With GGA-PBEsol, we obtain for NiCu₅ (100) (space group C2/m) (6.1 Å film) a surface formation energy of 1.70 J/m².
With GGA-PBEsol, we obtain for Pt3Al (space group I4/mcm) a DOS within ~0.4 eV of EF of 0.526 states/eV per atom.
With GGA-PBEsol, we obtain for ordered In₀.₅Al₀.₅N (010) (space group Pna2₁) (10.0 Å film) a VBM depth below vacuum of 5.58 eV.
Calculations on Ga₃NPAs (space group P3m1) with SevenNet-l3i5 (machine-learned potential) yield a G_Hill of 32.21 GPa, a modulus of elasticity (Hill average) of 85.32 GPa, an elastic constant C11 of 126.8 GPa, an elastic constant C12 of 67.53 GPa, an elastic constant C13 of 44.55 GPa and an elastic constant C33 of 163.6 GPa.
With optB86b-vdW, we obtain for ThCd₃ (0001) (space group P6₃/mmc) (9.8 Å film) (remark: doubtful) a DOS within ~0.2 eV of EF of 0.726 states/eV per atom.
With non-SCC DFTB+LJ (tight binding), we obtain for C (111) (space group Fd3̄m) (10.3 Å film, hydrogen-capped) a calculated band gap Eg of 8.10 eV. As measured, bulk C (diamond, Fd-3m) has a band gap of 5.45 eV (298 K).
With GGA-PBE, we obtain for TiPtSiGe (100) (space group Pmn2₁) (7.2 Å film) a calculated band gap Eg of 0.00 eV.
Calculations on wurtzite CdS (112̄0) (space group P6₃mc) (4.1 Å film) with LAK yield a calculated min. direct gap of 2.808 eV. Measurements on bulk CdS (P63mc) find a band gap of 2.4 eV (295 K).
Calculations on Y₄Al₂SnPbSi₄ (space group P1̄) with r²SCAN (remark: doubtful: it includes the strain energy of another functional's geometry) yield a ΔEf of -0.51 eV/atom.
With PBE+D3(BJ), we obtain for a two-dimensional structure of Ti₂N₂ClBr (space group Pmm2) (2 layers) a mean NN distance of 2.174 Å, a thickness between the outermost atoms of 13.37 Å and an avg. interlayer spacing of 8.023 Å.
With GGA-PBE, we obtain for Fe₃Sn (0001) (space group P6₃/mmc) (4.3 Å film) (remark: doubtful: it includes the strain energy of another functional's geometry) a surface formation energy of 1.26 J/m².
With GGA-PBEsol, we obtain for Y₂Sc₆AlInN₁₀ (space group Pm) a V/N of 11.7 Å^3/atom.
With GGA-PBE, we obtain for an indium-for-aluminum substitution (In_{Al}) in L21 VMn₂Al (1 in 8) (remark: doubtful) a lattice constant a of 5.845 Å, an average nearest-neighbor distance at the 8-coordinate dopant site of 2.605 Å and an atomic volume change ΔΩ/Ω0 of 1.717 %.
Calculations on a two-dimensional structure of SnSb₂Te₄ (space group R3̄m) (1 layer) with HSE yield a calculated min. direct gap of 1.012 eV.
Calculations on a neutral vacancy on the oxygen sublattice (VO) (next to 3 Mn) in Zn₂Mn₃O₈ (space group P6₃mc) (26-atom cell) with GGA-PBE yield an average nearest-neighbor outward relaxation at the defect site of 0.002 Å and a largest host-atom relaxation distance of 0.045 Å.
With GGA-PBEsol, we obtain for CaV₂O₆ (110) (space group C2/m) (3.4 Å film) a VBM depth below vacuum of 7.15 eV.
With r²SCAN, we obtain for a neutral In-on-B antisite in InBP2 (space group P3m1) (36-atom cell, from the pure elements) an energy of formation of -1.29 eV.
With GGA-PBE, we obtain for ScRuP (space group P6̄2m) a calculated band gap Eg of 0.00 eV.
Calculations on In₂GaAs₃ (112̄0) (space group P3m1) (8.4 Å film) with HSEsol yield a calculated band gap Eg of 1.60 eV.
Calculations on a sheet of rhombohedral Bi2Se3 (space group R-3m) (1 layer) with r²SCAN+rVV10 yield an electron affinity of 4.98 eV.
Calculations on a (111)-cut slab of AuCu₃ (about 11 Å thick, with Pd for the outermost Cu) with GGA-PBEsol yield a vacuum work function of 5.24 eV.
Calculations on a two-dimensional structure of In₈Te₄SeS₃ with GGA-PBEsol (remark: doubtful) yield a VBM depth below vacuum of 5.12 eV.
Calculations on rhombohedral Sb (space group R3̄m) with WC yield a calculated band gap Eg of 0.00 eV. In the lab, Sb (amorphous) shows a band gap of 0.1 eV.
With GGA-PBEsol, we obtain for a bismuth-for-selenium substitution (BiSe) (next to 3 Hg and 1 Zn) in ordered Hg₀.₅Zn₀.₅Se (space group P3m1) (1 in 16) a substitution energy of 1.71 eV.